DFT results

At the HSE level, W4S2TeSe5 [Cm] (remark: doubtful: it includes the strain energy of another functional's geometry) shows an alloy formation enthalpy from the P3m1 parent compounds W2STe3 and W2SSe3 of 6.706 meV atom⁻¹.